Computed values

formula, case, functional, remark, smallest bonded Ti–N distance [angstrom], largest bonded Ti–N distance [angstrom], substrate–adsorbate bond distance d(Ti–N) [angstrom]
clean TiN(100), "surface Ti atom (bonded to 5 N, and to N of the adsorbate; 0.2 Å above the adsorbate-free surface's top heavy atom) beside the adsorbed product of the step SiMe3(NHSiMe3) → SiMe3* + NHSiMe3*, coverage 0.86 per nm²", r²SCAN+rVV10, the program warned about the relaxation's electronic state; the product may have lower forms, 2.11, 2.28, 1.98